Computed values

| Crystal | System | Method | Remark | Stable charge state q for any E$_{F}$ in the a-InGaZn$_{4}$O$_{7}$ gap [e] |
|---|---|---|---|---|
| zinc on the aluminum site near the interface of a-Al$_{2}$O$_{3}$ on a-InGaZn$_{4}$O$_{7}$ | within a-Al$_{2}$O$_{3}$, 2.1 Å beyond interface 1, first shell of 4 O | DFT (r2SCAN) | one site in one model; shallow levels aren't counted | -1 |
| Zn-site Si with added H close to the a-HfO$_{2}$/a-InGaZn$_{4}$O$_{7}$ interface | 2.3 Å from interface 1 on the amorphous InGaZn$_{4}$O$_{7}$ side | HISS | one site in one model; shallow levels aren't counted | 3 |